DFT results

At the LDA level, 8H-ZnS (+0.8% isotropic strain within the (0001) plane) shows a hole effective mass m_h* harmonically averaged over directions of 0.389 mₑ. As measured, unstrained ZnS (phase not stated) has a hole mass of 0.57 m_e (weighted average).
According to vdW-DF-cx, a 2D sheet of ZrTi2S6 (remark: doubtful: the gap is so narrow that the bands may be inverted) has a hole effective mass m_h* harmonically averaged over directions of 0.166 mₑ.
At the PBEsol level, ZrSn3C4 (#215) shows a hole effective mass m_h* harmonically averaged over directions of 0.713 mₑ.
According to vdW-DF2, GeSi2O6 (#5) (-4.5% isotropic strain within the (001) plane) (remark: doubtful) has a hole effective mass m_h* harmonically averaged over directions of 2.507 mₑ.
At the PBEsol level, GdScO3 (#62) (+1.6% uniaxial deformation along [010], cell otherwise fixed) shows a hole effective mass m_h* harmonically averaged over directions of 1.039 mₑ, a largest atomic spin magnetic moment of 6.783 μ_B, a total energy per atom referenced to zero strain of 1.949 meV atom⁻¹ and an applied uniaxial stress (σ > 0 for tension) of 3.573 GPa.
According to PBEsol, GeSi5C6 (#156) (+3% [11-20] uniaxial strain) has a hole effective mass m_h* harmonically averaged over directions of 0.578 mₑ, a total energy per atom referenced to zero strain of 12.41 meV atom⁻¹ and an applied uniaxial stress (σ > 0 for tension) of 12.47 GPa.
According to r2SCAN, Hf3ZrO8 (#111) (-2.25% isotropic strain within the (001) plane) has a hole effective mass m_h* harmonically averaged over directions of 1.240 mₑ and an average in-plane stress (tensile positive) of -14.43 GPa.
According to WC, AlGaN2 (#156) has a hole effective mass m_h* harmonically averaged over directions of 0.643 mₑ.